crystal; symmetry; system; theory; result
hexagonal OsB2; P6_3/mmc; -; mBEEF; average DOS within approximately ±0.2 eV of the Fermi level 0.352 states/eV per atom
rhombohedral La2AgC; R-3m; -; GGA-PBEsol; "average DOS within approximately ±0.2 eV of the Fermi level 0.629 states/eV per atom; mean Fermi velocity ⟨vF⟩ 3.485 10⁵ m/s; isotropic shear modulus μ (Hill approximation) 21.58 GPa; Young's modulus E in the Hill approximation 57.36 GPa; elastic stiffness c11 83.90 GPa; elastic stiffness c12 35.15 GPa"
rhombohedral Ta2CoAl3; R-3m; +1% uniaxial strain along [11-20], other dimensions held; TM; "average DOS within approximately ±0.2 eV of the Fermi level 0.788 states/eV per atom; strain-induced change in total energy 1.501 meV atom⁻¹; longitudinal stress in uniaxial tension (+) or compression (−) 3.336 GPa"
CaSc2Au3; P4/mmm; -; WC; average DOS within approximately ±0.2 eV of the Fermi level 0.687 states/eV per atom